Simulation summary

formula & symmetry & method & elastic tensor component C$_{44}$ [GPa] & Poisson's ratio (Hill) & polycrystalline P-wave velocity [km/s] & transverse sound velocity v$_{t}$ of the polycrystalline aggregate [km/s] & elastic-constant Debye temperature T$_{D}$ [K] \\
\hline
trigonal Al$_{3}$Cu$_{3}$SeS$_{5}$ & P31m, #157 & PET-OMat-S (machine-learned potential) & 28.24 & 0.344 & 5.534 & 2.700 & 350.0 \\
Sc6GaAl & P-6m2 & MACE-MPA-0 (machine-learned potential) & 52.00 & 0.193 & 5.791 & 3.573 & 422.9 \\